Formula	Space group	Case	Theory	Remark	Result
Ta-Fe-Pd compound TaFePd₁₄	P4/mmm	-	r2SCAN	-	DOS near EF (about ±0.4 eV) 0.890 states/eV per atom; near-EF spin polarization -13.91 %; largest local spin magnetic moment μ_spin 3.508 Bohr magnetons
Sc-Pb compound Sc₅Pb₃	P6₃/mcm	Sb(Pb) center, sublattice concentration 1/12	r2SCAN	-	DOS near EF (about ±0.4 eV) 0.703 states/eV per atom
HfRu2FeC	P4/mmm	neutral Fe vacancy, 30-atom cell	r2SCAN	doubtful	DOS near EF (about ±0.4 eV) 0.449 states/eV per atom; total spin magnetic moment of the cell 9.422 Bohr magnetons
Hf₂ZrN₂ (hafnium zirconium nitride)	R3m	-	PBEsol	-	DOS near EF (about ±0.4 eV) 0.610 states/eV per atom
Pd-In compound PdIn	P6/mmm	Tl(In) center (site 2 of 2), sublattice concentration 1/18	PBEsol	-	DOS near EF (about ±0.4 eV) 0.393 states/eV per atom
kotulskite (PdTe)	-	Cl(Te) center, sublattice concentration 1/24	r2SCAN+SOC	doubtful	DOS near EF (about ±0.4 eV) 0.443 states/eV per atom
Ru-Co-Ni-Al compound RuCo₂NiAl₄	C2	Mn(Ru) center, sublattice concentration 1/4	PBEsol	-	DOS near EF (about ±0.4 eV) 0.486 states/eV per atom; near-EF spin polarization -12.65 %; total spin magnetic moment of the cell 1.996 Bohr magnetons; largest local spin magnetic moment μ_spin 2.111 Bohr magnetons
PtPS	P2₁3	Cl(S) center, sublattice concentration 1/16	r2SCAN	-	DOS near EF (about ±0.4 eV) 0.416 states/eV per atom
TiPtTe4	P-3m1	neutral Te vacancy (next to 3 Pt), 24-atom cell	rVV10	-	DOS near EF (about ±0.4 eV) 0.629 states/eV per atom
PbO2	Pnma	Cd substituting for Pb, 12.5% Cd	OFR2	-	DOS near EF (about ±0.4 eV) 0.820 states/eV per atom
Mg-Cu-In compound MgCu₂In	P6₃/mmc	neutral Mg(In) center, 32-site supercell	r2SCAN+SOC	-	DOS near EF (about ±0.4 eV) 0.296 states/eV per atom
Ti-Ni-Ag-Al compound Ti₆NiAg₃Al₂	I4mm	-	GAM	-	DOS near EF (about ±0.4 eV) 1.145 states/eV per atom
Ta2V2Cr3W5Mo4	I-42m	-	optPBE-vdW	-	DOS near EF (about ±0.4 eV) 0.548 states/eV per atom
Zr7TaC4	P3m1	-	HSEsol	-	DOS near EF (about ±0.4 eV) 0.575 states/eV per atom; excess enthalpy over a mechanical mixture of P-3m1 Zr₂C and P-3m1 Ta₂C 28.27 meV atom⁻¹
IrLa₄Se₂S	P2/m	Te(Se) center (site 2 of 2), sublattice concentration 1/8	PBEsol	-	DOS near EF (about ±0.4 eV) 0.693 states/eV per atom
Ti-Ir-Pd-In compound Ti₃IrPdIn₃	P-6	-	r2SCAN	-	DOS near EF (about ±0.4 eV) 0.705 states/eV per atom
Al₃CuNiPdY₃	P3	-	OFR2	-	DOS near EF (about ±0.4 eV) 0.688 states/eV per atom
Ti3C2Si	P63/mmc	Mg substituting for Si, 1 in 8	BEEF-vdW	-	DOS near EF (about ±0.4 eV) 0.341 states/eV per atom
Sc₂InS₄ (scandium indium sulfide)	I4₁/amd	-	BEEF-vdW	-	DOS near EF (about ±0.4 eV) 0.416 states/eV per atom
YScIn6	P4/mmm	Ge substituting for In (next to 8 In and 4 Y), 1 in 24	PBEsol	-	DOS near EF (about ±0.4 eV) 0.422 states/eV per atom
Hf₃Cu₄Si₂ (hafnium copper silicide)	P-62m	Ag(Cu) center (12-fold site), sublattice concentration 1/12	vdW-DF2	-	DOS near EF (about ±0.4 eV) 0.352 states/eV per atom
Mg-Au-Al compound Mg₈AuAl₂	Immm	neutral Hᵢ center, 44-site supercell	HISS	-	DOS near EF (about ±0.4 eV) 0.275 states/eV per atom
Pd6B	C2/c	neutral H interstitial, 42-atom cell	r2SCAN	-	DOS near EF (about ±0.4 eV) 0.821 states/eV per atom
ordered NbWS₁.₅Se₂.₅	Pm	neutral S(Se) center (site 5 of 5), 24-site supercell	HISS	-	DOS near EF (about ±0.4 eV) 0.279 states/eV per atom
Ge2BiInTe5	P3m1	neutral Ge-on-In antisite, 36-atom cell	LDA	-	DOS near EF (about ±0.4 eV) 0.276 states/eV per atom
Co₂ZrSi₂ (cobalt zirconium silicide)	I4/mmm	-	HISS	-	DOS near EF (about ±0.4 eV) 0.271 states/eV per atom
2H-NbSe₂	-	Ru(Nb) center, sublattice concentration 1/8	HSE06+D3(BJ)	doubtful: the average over energy may be far from the value at the Fermi level itself, and can even change the other way	DOS near EF (about ±0.4 eV) 0.128 states/eV per atom
La₄Te₇ (lanthanum telluride)	Cmm2	Br(Te) center (5-fold site), sublattice concentration 1/21	PBEsol	-	DOS near EF (about ±0.4 eV) 0.192 states/eV per atom
Ca-Mg-Rh compound CaMg₂Rh	Cmcm	-	PBEsol	-	DOS near EF (about ±0.4 eV) 0.476 states/eV per atom
Y-Au-Zn compound YAu₄Zn₃	R-3m	-	LDA	-	DOS near EF (about ±0.4 eV) 0.366 states/eV per atom
ordered Sc₂Al₀.₅In₀.₅Si₂	P4/m	-	PBEsol	-	DOS near EF (about ±0.4 eV) 0.395 states/eV per atom; Hill-averaged shear modulus GH 69.21 GPa; modulus of elasticity (Hill average) 169.6 GPa; ω_max(Γ) of the simulation cell 426.8 cm-1; excess enthalpy over a mechanical mixture of P4/mbm Sc₂AlSi₂ and P4/mbm Sc₂InSi₂ -2.781 meV atom⁻¹; ν_VRH 0.225
V-Ru-Ir compound V₂Ru₃Ir₃	Pm	neutral Ru(V) center (site 1 of 2), 32-site supercell	BLYP	-	DOS near EF (about ±0.4 eV) 0.851 states/eV per atom